Simulation summary

HISS+SOC gives ordered In0.5Ga0.5 (Fd-3m) an average DOS within approximately ±0.2 eV of the Fermi level of 0.340 states/eV per atom.
r²SCAN predicts that GeRu2SiY (I4mm) (biaxially strained by +3% in the (001) plane) (remark: doubtful: the average over energy may be far from the value at the Fermi level itself, and can even change the other way) has an average DOS within approximately ±0.2 eV of the Fermi level of 0.427 states/eV per atom.